Computed values

We ran HLE17 on WMo2Cr (P4mm) and found that its average DOS within approximately ±0.2 eV of the Fermi level is 0.614 states/eV per atom and its Fermi velocity averaged over the Fermi surface is 3.761 10⁵ m/s.